Crystal  Space group  System  Method  Bader charge of the Gd atom in charge state +1 [e]
HfZrO4 (HZO)  No. 65  gadolinium replacing zirconium  DFT (r2SCAN)  2.21